First-principles data

aqueous [Ru(C2H8N2)3]³⁺ (octahedral, doublet, ligand bound by 6 amine N; ligand, in any protonation state: ethylenediamine) was studied in ωB97M-V/SMD//B3LYP-D4 with no outer waters, where its lowest Wiberg bond order from Ru to the ligand's amine N equals 0.40 and its highest Wiberg bond order from Ru to the ligand's amine N equals 0.41.